{"formula": "uranyl difluoride", "case": "H incorporated on the F sublattice (H_{F}) in a sheet, 1-in-14 replacement", "xc": "r2SCAN meta-GGA", "electron affinity [eV]": 6.44}
{"formula": "PtPdGe", "sg": "I-4m2", "xc": "r2SCAN meta-GGA", "lattice constant a [Å]": 3.997, "lattice constant c [Å]": 6.194, "density [g/cm³]": 12.56, "mean distance to the nearest neighbour [Å]": 2.528, "shortest distance between two atoms [Å]": 2.528}
{"formula": "hexagonal GaYO3", "sg": "P63cm", "case": "Ba incorporated on the Y sublattice (Ba_{Y}) (site 1 of 2), 1-in-6 replacement", "xc": "r2SCAN meta-GGA", "lattice constant a [Å]": 6.153, "lattice constant c [Å]": 11.75, "mean distance from the doped site to its 7 nearest neighbours [Å]": 2.634, "change in volume per atom [%]": 4.523}
{"formula": "ZrTiSe4", "sg": "P2/m", "xc": "optB88-vdW", "density of states within about 0.4 eV of the Fermi level [states/eV per atom]": 0.292}
{"formula": "FeGa", "sg": "R-3m", "case": "Pb substituting for Fe (site 1 of 3), 1 in 13", "xc": "r2SCAN+rVV10", "density of states within about 0.4 eV of the Fermi level [states/eV per atom]": 0.491, "spin polarisation near the Fermi level [%]": -39.50, "net spin moment of the cell [μB]": 28.03, "largest spin moment on one atom [μB]": 2.582}
{"formula": "In2S2Se", "sg": "R-3m", "xc": "r2SCAN+D3(BJ)", "computed smallest direct gap [eV]": 1.059}
{"formula": "Zn3FeHf4", "sg": "P4/mmm", "case": "neutral vacancy on the Fe sublattice (V_{Fe}), 32-site supercell, all Δμ = 0 relative to the elemental phases", "xc": "DFT (PBEsol)", "formation energy [eV]": 1.55}
{"formula": "InPt5", "case": "thin (010)-oriented layer, ~8 Å slab cut parallel to {110} of the cubic parent structure, with Pd occupying the outermost Pt sites", "xc": "PBEsol+DMFT", "largest lasting moment of a d shell in the paramagnet [μB]": 0.052, "largest instantaneous moment of a d shell [μB]": 0.646, "mass enhancement of the quasiparticles": 1.021}
{"formula": "AuPdPt4", "sg": "P4/mmm", "xc": "DFT (PBEsol)", "lowest optical phonon at the zone centre (negative if imaginary) [cm⁻¹]": 49.07}
{"formula": "Nb4TaHfN6", "sg": "P-6m2", "xc": "HSE06 hybrid DFT", "density of states within about 0.4 eV of the Fermi level [states/eV per atom]": 0.165, "shear modulus (Hill average) [GPa]": 223.0, "Young's modulus (Hill average) [GPa]": 549.6, "elastic constant C11 [GPa]": 652.5, "elastic constant C12 [GPa]": 213.7, "elastic constant C13 [GPa]": 160.7}
{"formula": "(11-20)-oriented NiSrGe2 surface", "sg": "R-3m", "case": "4.0-Å-thick slab", "xc": "DFT-LDA", "remark": "doubtful: it includes the strain energy of another functional's geometry", "surface energy [J/m2]": 1.21}
{"formula": "(100)-oriented CrBa2O3F surface", "sg": "P4/nmm", "case": "9.8-Å-thick slab", "xc": "r2SCAN meta-GGA", "ionization energy [eV]": 2.19}
{"formula": "AlTa3C2", "sg": "P63/mmc", "case": "Zr incorporated on the Ta sublattice (Zr_{Ta}) (3-fold site), 1-in-24 replacement", "xc": "DFT (PBEsol)", "substitution energy [eV]": -0.30}
{"formula": "IrGe2", "sg": "C2/m", "case": "neutral Ir on the Ge site (Ir_{Ge}) (5-fold site), 36-atom supercell", "xc": "HSE06 hybrid DFT", "density of states within about 0.4 eV of the Fermi level [states/eV per atom]": 0.327}
{"formula": "(11-20)-oriented ZnAg2Sr surface", "sg": "R3m", "case": "9.1-Å-thick slab", "xc": "MS-B86bl", "remark": "doubtful: it includes the strain energy of another functional's geometry", "surface energy [J/m2]": 0.69}
{"formula": "Zn2RhTi3", "sg": "P4mm", "case": "Li incorporated on the Zn sublattice (Li_{Zn}) (next to 1 Rh, 9 Ti and 4 Zn), 1-in-8 replacement", "xc": "r2SCAN+SOC", "density of states within about 0.4 eV of the Fermi level [states/eV per atom]": 0.695}
{"formula": "CuRu2Sc3", "sg": "P4/mmm", "case": "Ni incorporated on the Ru sublattice (Ni_{Ru}), 25% Ni doping", "xc": "TASK", "density of states within about 0.4 eV of the Fermi level [states/eV per atom]": 0.507}
{"formula": "In7N6As", "sg": "P1", "case": "S incorporated on the N sublattice (S_{N}) (site 3 of 6), 1-in-12 replacement", "xc": "DFT (PBEsol)", "density of states within about 0.4 eV of the Fermi level [states/eV per atom]": 0.095}
{"formula": "Zn3Rh2IrZr3", "sg": "P31m", "case": "neutral N in an interstitial position (N_{i}), 27-atom supercell", "xc": "DFT (PBEsol)", "density of states within about 0.4 eV of the Fermi level [states/eV per atom]": 0.654}
{"formula": "Cu2PtCo", "sg": "P4mm", "case": "Al incorporated on the Pt sublattice (Al_{Pt}), 1-in-8 replacement", "xc": "r2SCAN meta-GGA", "density of states within about 0.4 eV of the Fermi level [states/eV per atom]": 0.552, "spin polarisation near the Fermi level [%]": -42.72, "net spin moment of the cell [μB]": 16.25, "largest spin moment on one atom [μB]": 2.042}
{"formula": "CaCu3Sn4O12", "sg": "Im-3", "case": "Se substituting for O, 1 in 24", "xc": "r2SCAN-L", "computed widest gap near the Fermi level [eV]": 0.443, "computed gap between filled and empty levels [eV]": 0.443}
{"formula": "Ga3ZnAu4La2", "sg": "P-4m2", "case": "Cd incorporated on the Ga sublattice (Cd_{Ga}) (5-fold site), 1-in-12 replacement", "xc": "r2SCAN meta-GGA", "density of states within about 0.4 eV of the Fermi level [states/eV per atom]": 0.525}
{"formula": "Al4RhYGe2", "sg": "R-3m", "case": "neutral vacancy on the Ge sublattice (V_{Ge}), 32-site supercell, all Δμ = 0 relative to the elemental phases", "xc": "r2SCAN+SOC", "formation energy [eV]": 2.35}
{"formula": "CoPt", "sg": "I41/amd", "case": "(110) surface, 9.2 Å film", "xc": "HSE06 hybrid DFT", "remark": "doubtful: the cells may be in different spin or electronic states, so their differences needn't come from the stated change", "net magnetic moment [μB/atom]": 1.26}